First-principles data

bare (100)-oriented Si substrate with p(2×2)-ordered buckled dimers vs. an a-SiO2 substrate with 4.1 surface OH groups/nm², initial uptake of SiCl4 with no inhibitor, precursor at 10 Pa
functional: transition-state theory on rev-vdW-DF2//r²SCAN+rVV10 (no better than guessing on published processes)
remark: this method missed its lab check on sticking probabilities; first steps on ideal surfaces, not a film's selectivity; one patch of a glass that a learned potential made; the reference surface relaxed to a lower form; the slab has a lower form; this approach missed its lab check on selectivity; uptake on bare Si may be too low
log10 of the uptake rate on bare Si over that on SiO2 (400 °C): 6.1
log10 of the uptake rate on bare Si over that on SiO2 (500 °C): 5.3